First-principles data

[DFT (PBEsol)] Ta transport along the coincidence interface of Rh(111) with SiO₂(0001) (α-quartz, O-terminated), 13:4 supercell match, relative rotation 13.9°, with the strain (-1.5% and -1.5%) applied to SiO₂ (remark: the same calculation in r2SCAN missed its lab check; an idealized interface): E_m of the substitutional Ta–Rh vacancy pair along [1̄01] = 2.81 eV, E_m of the substitutional Ta–Rh vacancy pair along [12̄1] = 2.81 eV